Simulation summary

| Crystal | Space group | Method | Formation energy from the elements [eV per atom] |
|---|---|---|---|
| BaSrGa2Al2 | P4mm, #99 | DFT (LDA) | -0.42 |